We ran r2SCAN+rVV10 with spin–orbit coupling on Ag_Mo in free-standing monolayer 2H-MoS<sub>2</sub> (remark: such values missed their lab check) and found that its donor level (0/+) above E<sub>v</sub> is 0.25 eV, its donor level (0/+) below E<sub>c</sub> is 1.48 eV, its (+1/0) charge transition level relative to the vacuum level is -5.88 eV, its acceptor level (-/0) above E<sub>v</sub> is 1.22 eV, its acceptor level (-/0) below E<sub>c</sub> is 0.51 eV and its (0/-1) charge transition level relative to the vacuum level is -4.90 eV.
We ran LAK on r2SCAN geometries on an O atom (bonded to 2 Ga and 1 Zn; 3.46 Å from the defect) at interstitial H (charge -1; as H on metal; nearest metals Ga at 1.6 Å, Zn at 2.0 Å, Zn at 2.8 Å, Zn at 2.9 Å and Zn at 3.1 Å) in a-GaZnO (Ga:Zn = 1:5) (remark: such values missed their lab check; a learned potential made the glass; usually not the lowest form at this charge; includes a lasting rearrangement of the glass) and found that its oxygen-17 quadrupolar coupling C_Q is 5.01 MHz.
When the reaction O-H* + MoCl5 → O-MoCl4* + HCl at a full inhibitor layer of CF3COOH (bound by CF3COOH + OH* → C2O2F3* + H2O; 3.4 per nm²) on amorphous SiO2 with 4.1 OH per nm² (1.45 nm² cell) is calculated with optB88-vdW//r2SCAN+rVV10 (remark: not checked against measurements; a higher saddle may lie on the way; one patch of a glass that a learned potential made; the slab has a lower form), the TS energy relative to separated reactants is 1.65 eV, the surface reaction barrier starting from the adsorbed state is 2.39 eV and the change in transition-state energy due to the inhibitor (inhibited − uninhibited, most favorable site on each) is 2.27 eV.
When the reaction Zr(PMe3)* + 4 F* → Zr vacancy + ZrF4(PMe3)(g) at a top Zr atom (originally bonded to already come out onto the surface, 6.4 Å from its site, and has 6 F) on fluorinated (-111)-oriented slab of monoclinic ZrO<sub>2</sub> with 18.0 × 10¹⁴ fluorine atoms per cm² (in a rebuilt form of the surface, 1.33 nm² cell) is calculated with rev-vdW-DF2//r2SCAN+rVV10 (remark: not checked against measurements; a state may be metastable; the surface has many rebuilt forms, and lower ones may exist; the surface is metastable, as it has a lower form), the energy cost of releasing the etch product from the surface into the gas phase is 2.28 eV.
We ran r2SCAN+rVV10 on atomic Cl adsorbed on chlorinated α-Al2O3(0001), with 5.1 terminal Cl and 5.1 bridging OH per nm² (coverage 0.73 per nm²) (remark: not checked against measurements) and found that its adsorption energy, defined as E(adsorbate/surface) − E(surface) − E(free adsorbate) is -0.85 eV and its adsorption energy relative to ½ Cl<sub>2</sub> is 0.46 eV.
When the O-H pair (O<sub>i</sub>–H<sub>i</sub>) in Si (silicon) (charge -1, Cs symmetry, local vibrational mode: the 4th highest of 5, a bend or wag of H across its bond to Si) is calculated with r2SCAN, the ν<sub>harm</sub> is 787 1/cm and the harmonic frequency with the defect's H replaced by D is 570 1/cm.
We ran B2GP-PLYP-D3(BJ)//ωB97X-D3(BJ) on the gas-phase dissociative electron attachment e⁻ + CoBr(CO) → Co(CO)⁻ + Br (remark: not checked against measurements) and found that its E<sub>th</sub> (thermochemical, 0 K) is 3.55 eV.
When a Ga atom (bonded to 5 O; 3.19 Å from the defect) at interstitial H (charge -1; as H on metal; nearest metals Ga at 1.6 Å, Ga at 2.8 Å, Ga at 2.9 Å, Ga at 3.0 Å and Ga at 3.2 Å) in amorphous Ga2O3 is calculated with r2SCAN (remark: such values missed their lab check; a learned potential made the glass; usually not the lowest form at this charge), the ⁷¹Ga QCC (C_Q) is -11.3 MHz and the electric-field-gradient (EFG) asymmetry η is 0.13.